compound	functional	remark	static permittivity of the film's bulk crystal along the normal	electronic permittivity of the film's bulk crystal along the normal
cubic CaF2(111)/phosphorene interface	r2SCAN+rVV10	this method missed its lab check	7.05	2.20
trigonal Mg(OH)2(0001)/cubic RuAl(110) interface	r2SCAN+rVV10	this method missed its lab check	4.10	2.56
HfO2(010) (Pbca)/tetragonal MoO2(100) interface, which rearranged	r2SCAN+rVV10	this method missed its lab check	22.4	4.88
Pnma LaScO3(100) on monolayer WSe2	r2SCAN+rVV10	this method missed its lab check	28.2	4.65
HfO2(100) (Pca21)/cubic TaC(100) interface	r2SCAN+rVV10	this method missed its lab check	18.5	4.67
cubic SrF2(110)/single-layer MoSe2 interface	r2SCAN+rVV10	this method missed its lab check	6.49	2.18
cubic La2Hf2O7(110)/cubic Ir(110) interface	r2SCAN+rVV10	this method missed its lab check	24.9	4.33
I-42m Zr3GeO8(101) on monolayer WSe2	r2SCAN+rVV10	this method missed its lab check	24.4	4.86
P4/nmm LaOF(001) on P63/mmc Ru(10-10)	r2SCAN+rVV10	this method missed its lab check	10.7	3.15
cubic HfO2(110) (distorted by relaxation)/tetragonal RuO2(100) interface	r2SCAN+rVV10	this method missed its lab check	31.9	4.93
P21 HfZrO4(102) on P63/mmc Ti(0001), which rearranged	r2SCAN+rVV10	this method missed its lab check	21.1	4.88
monoclinic HfZrO4(001)/tetragonal WSi2(001) interface	r2SCAN+rVV10	this method missed its lab check	19.9	4.82
orthorhombic Si2CN4(100)/cubic FeCo(110) interface	r2SCAN+rVV10	this method missed its lab check	5.17	2.85
orthorhombic Si2CN4(100)/hexagonal Ti(0001) interface, which rearranged	r2SCAN+rVV10	this method missed its lab check	5.17	2.85
tetragonal Zr3GeO8(001)/cubic TaN(100) interface	r2SCAN+rVV10	this method missed its lab check	15.7	4.56
Fd-3m ZnGa2O4(100) on Fm-3m Au(100)	r2SCAN+rVV10	this method missed its lab check	10.5	3.87
Pnma YScO3(110) on P42/mnm MoO2(100)	r2SCAN+rVV10	this method missed its lab check	24.8	4.36
cubic HfO2(111)/single-layer MoTe2 interface	r2SCAN+rVV10	this method missed its lab check	31.9	4.93
monoclinic La2Si2O7(011) (distorted by relaxation)/cubic Pd(110) interface	r2SCAN+rVV10	this method missed its lab check	11.3	3.26
Pnma SrHfO3(010) on Fm-3m Pd(100)	r2SCAN+rVV10	this method missed its lab check	29.0	4.09
cubic C(100)/cubic VN(100) interface	r2SCAN+rVV10	this method missed its lab check	5.79	5.79
cubic BaF2(111)/single-layer MoS2 interface	r2SCAN+rVV10	this method missed its lab check	7.33	2.30
cubic LaAlO3(110) (distorted by relaxation)/graphene interface	r2SCAN+rVV10	this method missed its lab check	29.5	4.48
P41212 SiO2(001) on Fm-3m Cu(100)	r2SCAN+rVV10	this method missed its lab check	3.85	2.24